{"compound": "P at the Σ17 (410)[001] symmetric tilt grain boundary in fcc Cu", "system": "1.26 solute atoms per nm²", "method": "PBEsol", "remark": "the same calculation in r2SCAN missed its lab check", "segregation energy at the most stable site, relative to the most stable site in bulk Cu (negative = bound) [eV]": -0.72}
{"compound": "N diffusion along the coincidence interface of Cu(111) with N-terminated TiN(111)", "system": "matched at 4:3 surface cells, rotated by 30°, TiN strained by -2.4% and -2.4%", "method": "PBEsol", "remark": "the same calculation in r2SCAN missed its lab check; an idealized interface", "segregation energy relative to the most stable site in bulk Cu (negative = favourable) [eV]": -0.05}
{"compound": "phosphorus diffusion along the CSL heterointerface of Cu(111) and Ta-terminated TaN(0001) in the WC structure", "system": "matched at 4:3 surface cells, rotated by 30°, TaN strained by -0.6% and -0.6%", "method": "r2SCAN", "remark": "this method missed its lab check; an idealized interface", "segregation energy relative to the most stable site in bulk Cu (negative = favourable) [eV]": -0.81}